DFT results

| compound | symmetry | system | theory | remark | result | measured |
|---|---|---|---|---|---|---|
| Mg₂CdZnSe₄ | P3m1 | - | PET-OMAD-S+D3(BJ) (machine-learned potential) | - | K_0 55 GPa | - |
| PtPdTe₄ | C2/m | (001) in-plane biaxial strain of +1.6% | PBEsol | - | DOS near E_F (about ±0.2 eV) 0.459 states/eV per atom; energy difference ΔE with respect to the unstrained lattice 3.651 meV per atom; average of the two in-plane principal stresses (tension taken as positive) 1.463 GPa | - |
| NiAs-type TiAs | - | - | PBEsol | without LO-TO splitting | top zone-centre optical mode 283 cm-1 | - |
| Mo₁₂Pt₂AgAl | P2/m | - | LAK | - | atomic volume 16.1 Å³/atom | - |
| Fe2Se3O9 | P63/m | +1.5% uniaxial strain along [0001] | PBEsol | not the ground state | theoretical energy band gap 0.38 eV | - |
| hcp Ag | - | (0001) in-plane biaxial strain of -1% | SCC-DFTB (tight binding) | - | theoretical energy band gap 0.00 eV | unstrained Ag (phase not stated): band gap 0 eV (a metal, no gap) |
| CdSiSb2 | P4/mmm | - | PBEsol | - | atomic volume 22.5 Å³/atom | - |
| Sn₃Ge₃As₈ | R3 | - | HSE06 | doubtful: the step to a band edge, which was taken from another method's bands, may not hold here | theoretical minimum vertical band gap 0.370 eV | - |
| Ni6AuCu2Sn3 | Immm | -2% biaxial strain in the (100) plane | r2SCAN | - | DOS near E_F (about ±0.4 eV) 0.506 states/eV per atom | - |
| alpha-cristobalite GeO₂ | P4₁2₁2 | - | r2SCAN | - | modulus of rigidity (Hill average) 25.78 GPa; aggregate Young's modulus Y (VRH) 54.53 GPa; C11 48.99 GPa; C12 2.50 GPa; C13 9.67 GPa; C33 43.17 GPa | GeO2 (amorphous, vitreous): Young's modulus 45 GPa (77 K); GeO2 (tetragonal, P42/mnm): shear modulus 150 GPa (isotropic average) |
| Co₂PtAl | Pmmm | (100) in-plane biaxial strain of +1.6% | PBE | - | net magnetic moment μ 0.66 Bohr magnetons per atom | - |
| HfNbC2 | P4/mmm | - | PET-OMAD-S (machine-learned potential) | - | modulus of rigidity (Hill average) 160.0 GPa; aggregate Young's modulus Y (VRH) 396.6 GPa; C11 460.4 GPa; C12 203.3 GPa; C13 95.73 GPa; C33 573.6 GPa | - |
| CrAsO4 | I-4 | - | HSE03 | - | max. atomic spin moment m_s 2.401 μ_B | - |
| TiHfC₂ | P6₃mc | - | PET-MAD-S 1.6 (machine-learned potential) | - | C11 217.4 GPa; C12 235.7 GPa; C13 88.05 GPa; C33 272.4 GPa; C44 94.97 GPa | - |
| BiCuSeO | P4/nmm | uniaxially strained by -0.8% along [100] | PET-MAD-S 1.6 (machine-learned potential) | - | energy difference ΔE with respect to the unstrained lattice 0.355 meV per atom; uniaxial stress σ (positive in tension) -0.791 GPa | - |
| VSi₅C₆ | P-4m2 | under 2.5 GPa pressure | GFN1-xTB (tight binding) | - | DOS near E_F (about ±0.4 eV) 0.379 states/eV per atom | - |
| Ti₃AlSi | Pm-3m | - | r2SCAN | doubtful: it includes the strain energy of another functional's geometry | formation energy from the elements 0.11 eV atom⁻¹ | - |
| PtAu | Pm-3m | - | optB88-vdW | - | theoretical energy band gap 0.00 eV | Au0.5Pt0.5 (alloy): band gap 0 eV (metallic, no gap) |
| GeSi₂N₄ | Pm | (001) in-plane biaxial strain of -2% | PET-OMat-S (machine-learned potential) | - | energy difference ΔE with respect to the unstrained lattice 11.94 meV per atom; average of the two in-plane principal stresses (tension taken as positive) -8.694 GPa | - |
| Ni₂OSe | R-3m | - | SevenNet-l3i5 (machine-learned potential) | - | C44 60.89 GPa; polycrystalline Poisson's ratio ν (Hill average) 0.363; isotropic aggregate V_P 5.587 km/s; S-wave velocity of the polycrystalline material 2.594 km/s; Debye temperature from elastic constants 374.7 K | - |
| Sr₂ZrTiO₆ | P4/mmm | P4/mmm ordering, 67% unlike pairs | PBE | doubtful: it includes the strain energy of another functional's geometry | ΔE relative to the Fm-3m configuration 13.30 meV per atom | - |
| AgCu₂Al | R3m | - | optB88-vdW | - | formation energy from the elements -0.06 eV atom⁻¹ | - |
| PdAu | R-3m | +2.4% biaxial strain parallel to (0001), zero out-of-plane strain | PBEsol | without LO-TO splitting | top zone-centre optical mode 183 cm-1 | - |
| InAs | - | -2.4% biaxial strain parallel to (001), zero out-of-plane strain | LDA | - | lowest zone-centre optic mode frequency (negative when imaginary) 228.1 cm-1 | - |
| PdCo | P-3m1 | - | PET-OMat-S (machine-learned potential) | not the ground state | formation energy from the elements 0.03 eV atom⁻¹ | - |
| InGa2P3 | C2221 | - | MACE-MPA-0 (machine-learned potential) | - | atomic volume 22.8 Å³/atom | - |
| YAlN₂ | C2/m | - | PET-MAD-S 1.6 (machine-learned potential) | - | atomic volume 12.4 Å³/atom | - |
| MnNiF₄ | Cmmm | - | r2SCAN | - | electron effective mass 2.46 m0 | - |
| Hg₃P₂ | Pn-3m | - | optB86b-vdW | doubtful: it includes the strain energy of another functional's geometry | formation energy from the elements 0.49 eV atom⁻¹ | - |
| NbMnP | Pnma | -3% uniaxial strain along [010], other dimensions held | MACE-MPA-0 (machine-learned potential) | - | energy difference ΔE with respect to the unstrained lattice 9.706 meV per atom; uniaxial stress σ (positive in tension) -8.611 GPa | - |
| LaCeBr₆ | P-6 | uniaxially strained by +1% along [11-20] | PET-OMat-S (machine-learned potential) | - | atomic volume 32.2 Å³/atom | - |
| HfSiO₄ | I4₁/amd | - | PBE | - | theoretical minimum vertical band gap 5.673 eV | - |